Simulation summary

Crystal & System & Functional & Result \\
\hline
monolayer MoS2 with an adsorbed In_4 cluster & lowest-energy structure lying parallel to the surface & r2SCAN+rVV10 & shortest In-In distance in the cluster 2.99 Å; shortest distance to a surface S atom 2.73 Å; total Bader charge of the cluster 0.84 e; ms of the cluster (Hirshfeld, net) 0.0 Bohr magnetons; energy to detach the cluster from the support with its shape held frozen (positive if bound) 2.10 eV \\
In ad-cluster of 3 atoms on Cu(100) & lowest-energy structure lying parallel to the surface & r2SCAN+rVV10 & shortest In-In distance in the cluster 3.49 Å; shortest distance to a surface Cu atom 2.68 Å; total Bader charge of the cluster 0.80 e; ms of the cluster (Hirshfeld, net) 0.0 Bohr magnetons; energy to detach the cluster from the support with its shape held frozen (positive if bound) 7.04 eV \\